Simulation summary

α-quartz SiO₂, V_O, net spin 1 μB at charge +1 and 0 μB at charge 0, in a metastable form at charge 0 by HSE06 (remark: one charge is never the lowest (negative U); such barriers missed their lab check, and real ones can be far lower) -> classical capture barrier from the configuration-coordinate curves (electron capture at charge +1) 0.38 eV, Marcus capture barrier (electron capture at charge +1) 0.28 eV, Marcus capture barrier (hole capture at charge 0) 1.88 eV
amorphous InGaZnO₄ generated with a cooling rate of 270 K/ps, O atom (bonded to 3 Ga at 1.83 to 2.08 Å), defect-free, quenched sample 5 by LAK on r2SCAN geometries (remark: such values missed their lab check; a learned potential made the glass) -> quadrupole coupling C_Q of ¹⁷O 3.76 MHz
yttrium-doped Hf₀.₅Zr₀.₅O₂ in the polar Pca2_1 phase, Y on 6.25% of cation sites with compensating V_O on 1.56% of O sites, (111) film at -2% biaxial strain, one quasi-random Hf15Zr15Y2O63 cell, single domain, axis 1 the long one and 3 along the polarization as counted from fluorite by LDA (remark: not checked against measurements) -> piezoelectric constant d33,f of a clamped film (along its normal) -3.00 pm/V
single Si_Ru defect on a site 3.9 Å under the stepped (10-15) surface of Ru by BEEF-vdW on rescaled rev-vdW-DF2 geometries (remark: the same calculation in rev-vdW-DF2 missed its lab check on pure metals) -> substitution energy (Si taken from solid Si, Ru returned to solid Ru) -0.46 eV
amorphous HfO₂ film surface with an areal OH density of 6.7/nm², reaction [C4H9S]* + Ru(tmm)(CO)3 → [C4H9S]Ru(tmm)(CO)2* + CO (Ru(tmm)(CO)3 = tricarbonyl(trimethylenemethane)ruthenium) at a full inhibitor layer of butanethiol (bound by BuSH + OH* → C4H9S* + H2O; 3.3 per nm²), 1.19 nm² cell, gas at 10 Pa by transition-state theory on optB88-vdW//r2SCAN+rVV10 (remark: not checked against measurements; an unconfirmed saddle; one patch of a glass that a learned potential made; with estimated vibrations) -> Arrhenius activation energy of the reaction from the adsorbed state (250 °C) 1.57 eV, log10 of the rate constant of the reaction from the adsorbed state in s⁻¹ (250 °C) -1.4, log10 of the reverse rate constant in s⁻¹ (250 °C) 7.1, log10 of the reaction probability per collision (250 °C) -12.0